According to MACE-MPA-0 (machine-learned potential), a (11$\bar{2}$0)-oriented PdNi surface (space group R$\bar{3}$m) (4.0 Å film) has an E$_{surf}$ of 1.71 J m⁻².

At the PBEsol+D3 level, CaCdSn2O6 (space group R3) shows an atomic volume of 13.0 Å³ per atom.